DFT results

[optB86b-vdW on r²SCAN geometries] HfC [Fm-3m], Fe on C's site (remark: not checked against measurements): heat of solution of iron (references: bulk Fe, diamond-phase carbon) = 5.75 eV
[DD-PBE0 on HSE06 geometries] monoclinic HfO2 [P21/c], Si–Mg complex (Si_Hf–Mg_Hf), charge -1, spin 1/2, about C1 symmetry (remark: this charge is never the stable one): total spin population on the Hf atoms = -0.02 electrons, total spin population on the Mg atoms = 0.00 electrons, total spin population on the O atoms = 1.02 electrons, total spin population on the Si atoms = 0.00 electrons
[HSE06 ΔSCF on r²SCAN geometries] amorphous phase of InGaZnO4 (270 K/ps quench), O atom (of a hydroxyl; neighbours Zn at 2.04 Å (which has 5 O), Zn at 2.06 Å (4 O), In at 2.21 Å (5 O); H at 0.984 Å; 0.98 Å from the defect) at two interstitial H from a split H2 (charge 0; as one H on metal and a hydroxyl; the metals nearest to either H are Zn at 1.7 Å, In at 2.1 Å, Zn at 2.5 Å, Zn at 2.5 Å and In at 2.7 Å) (remark: a learned potential made the glass): XPS chemical shift ΔE_b of the O 1s level relative to its mean in the defect-free film = 1.55 eV
[ωB97M-V//ωB97X-D3(BJ)] Sn(CH3O)2Cl2 + CH3OH → Sn(CH3O)3Cl + HCl (gas-phase protonolysis) (remark: this method missed its lab check on activation energies; the saddle lies below the separated products): enthalpy barrier at 298 K with respect to the free reactants on the singlet potential energy surface = 39.2 kJ/mol